Simulation summary

With HSE06, we obtain for a neutral Pt-on-Ge antisite defect (next to 2 Pt and 4 W) in WPt₂Ge₃ (No. 26) (24-atom host supercell) a density of states N(E) averaged over approximately EF ± 0.4 eV of 0.291 states/eV per atom.
Calculations on MoSnSe₄ (No. 59) with PBEsol yield a density of states N(E) averaged over approximately EF ± 0.4 eV of 0.461 states/eV per atom.
With HSE06, we obtain for ScFe₄Ga₄Al₄ (No. 139) a density of states N(E) averaged over approximately EF ± 0.4 eV of 0.307 states/eV per atom, an electron spin polarization in an energy window around EF of -28.28 % and a maximum local spin moment of 2.557 μB.
Calculations on a neutral Ge monovacancy in PdAl₆Ge₂ (No. 157) (27-atom host supercell) with HSE03 yield a density of states N(E) averaged over approximately EF ± 0.4 eV of 0.248 states/eV per atom.
With r2SCAN, we obtain for La₄SbSe₃ (No. 139) a density of states N(E) averaged over approximately EF ± 0.4 eV of 0.559 states/eV per atom.
Calculations on TaNiSi (Pnma) with r²SCAN-L yield a density of states N(E) averaged over approximately EF ± 0.4 eV of 0.561 states/eV per atom.
Calculations on Y5Si3 (P63/mcm) with rMS-RPBEl yield a density of states N(E) averaged over approximately EF ± 0.4 eV of 0.586 states/eV per atom.
With PBEsol, we obtain for a neutral Sc monovacancy (13-fold site) in Sc₃Co₂Ga (No. 123) (24-atom host supercell) a density of states N(E) averaged over approximately EF ± 0.4 eV of 0.596 states/eV per atom, an electron spin polarization in an energy window around EF of 5.28 % and a maximum local spin moment of 0.436 μB.
With rev-vdW-DF2, we obtain for a neutral Ta monovacancy (next to 1 Ti and 7 W) in TiTa₆W₅ (No. 71) (24-atom host supercell) a density of states N(E) averaged over approximately EF ± 0.4 eV of 0.968 states/eV per atom.
With r²SCAN+rVV10, we obtain for Ag substituting for Ni in Ni2B (I4/mcm) (1 in 16) a density of states N(E) averaged over approximately EF ± 0.4 eV of 0.578 states/eV per atom.
With OFR2, we obtain for Ta substituting for Fe in bcc Fe (Im-3m) (12.5% Ta) a density of states N(E) averaged over approximately EF ± 0.4 eV of 0.664 states/eV per atom, an electron spin polarization in an energy window around EF of 9.37 %, a net spin magnetic moment per cell of 14.25 μB and a maximum local spin moment of 2.458 μB.
With rVV10, we obtain for TaNi3 (R-3m) a density of states N(E) averaged over approximately EF ± 0.4 eV of 0.701 states/eV per atom.
Calculations on a neutral In-on-Zn antisite in CaZnIn (Pnma) (24-atom cell) with optB88-vdW yield a density of states N(E) averaged over approximately EF ± 0.4 eV of 0.416 states/eV per atom.
With HSE06, we obtain for TaPt6Al (P4/mmm) a density of states N(E) averaged over approximately EF ± 0.4 eV of 0.170 states/eV per atom.
With r²SCAN+SOC, we obtain for BaAu₂SnSb (No. 119) a density of states N(E) averaged over approximately EF ± 0.4 eV of 0.382 states/eV per atom.
Calculations on Pb on the In site (16-fold site) in In₆Al₇ (No. 166) (1 in every 24 substituted) with r2SCAN (remark: doubtful) yield a density of states N(E) averaged over approximately EF ± 0.4 eV of 0.384 states/eV per atom.